ZrSe₄ (space group P4/nbm, No. 125) by r2SCAN+rVV10 -> cell volume per atom 23.9 Å³ per atom
Mn₄Ni₂As (space group P4/mmm, No. 123) by r2SCAN -> bulk modulus B0 90 GPa
VWCr₂ (space group Cmmm, No. 65) by r2SCAN -> calculated density 10.33 g/cm³, energy above the convex hull of competing phases 157 meV atom⁻¹, cohesion energy 4.79 eV/atom, electronic density of states at the Fermi level N(EF) 0.67 per eV per atom
NiGaF₅ (space group P2₁/c, No. 14) by r2SCAN+U -> theoretical energy band gap 5.05 eV
Sc₃Co₄Pd₂In₃ (space group I4/mmm, No. 139) by r2SCAN -> site magnetic moment (max.) 1.44 μB, magnetization 0.00 T, spin polarization ratio at the Fermi energy (absolute value) 0.00 %, FM stabilisation energy against the most favourable competing order -75 meV per magnetic atom
Th₂Tc₃Fe (space group C2/m, No. 12) by r2SCAN -> magnetic moment 0.00 μ_B/atom
BaRuI₆ (space group P1̄, No. 2) by r2SCAN -> E_f -0.83 eV/atom
Fe₂AlO₄ (space group C2/c, No. 15) by PBEsol+DMFT at 600 K, paramagnetic -> maximum DMFT instantaneous local moment √⟨m_z²⟩ 4.84 μB, maximum persistent local magnetic moment along one axis in the paramagnetic state (DMFT) 4.82 μB